Simulation summary

When AgZn₃Mg₂Sr₂Si₄ (Cm, No. 8) is calculated with PET-MAD-S 1.6 (machine-learned potential), the formation enthalpy is -0.29 eV/atom.

When Ga2B2AsBi3 (C2) is calculated with SevenNet-0 (machine-learned potential) (remark: doubtful: it relaxed to a cell whose proportions differ from the given one's by over 8%), the formation enthalpy is 0.35 eV/atom.